Formula, System, Method, Remark, Result
the aqueous oxidation of the Si-H bond of Si(SiH3)(OH)2-H (a cluster model of silicon) by H2O2 with HCl, "3 further explicit waters, etchant at 1 mol/L, its parts already together, multistep oxidation", ωB97M-V/SMD//B3LYP-D4, this method missed its lab check, "Gibbs free energy of the reactant complex relative to the separated reactants at 25 °C 12.1 kJ mol⁻¹; Gibbs activation energy ΔG‡ of TS1 measured from the separate reactants (2 H transfers with formation of the Si-O bond, 25 °C) 60.4 kJ mol⁻¹; Gibbs energy of the addition intermediate at 25 °C measured from the isolated reactants 42.8 kJ mol⁻¹; second-transition-state Gibbs free energy relative to the reactant asymptote, H-O forms, Si-H breaks, O-O breaks and 2 H transfers, 25 °C 107.6 kJ mol⁻¹; free energy of the product complex with respect to the isolated reactants at 25 °C -447.7 kJ mol⁻¹"
silicon nitride wet-etch step in which aqueous F⁻ with NH₄⁺ breaks the Si-N bond of the model cluster Si(NHSiH₃)F₂-NHSiH₃, "extra explicit H2O: 3, etchant: 1 mol/L, preassociated, mechanism: associative", ωB97M-V/SMD//B3LYP-D4, this method missed its lab check, "Gibbs free energy of the reactant complex relative to the separated reactants at 25 °C 21.5 kJ mol⁻¹; G_rel of the 1st TS (forming Si–F bond, 25 °C, zero at separated reactants) 28.0 kJ mol⁻¹; Gibbs free energy of the first intermediate (adduct) relative to the separated reactants at 25 °C -13.3 kJ mol⁻¹; ΔG‡(TS2, H transfer) measured from the separated reactants at 25 °C 21.9 kJ mol⁻¹; Gibbs free energy of the second intermediate (adduct) relative to the separated reactants at 25 °C 9.2 kJ mol⁻¹; ΔG(TS3, Si–O formation) vs. separated reactants at 25 °C 38.8 kJ mol⁻¹"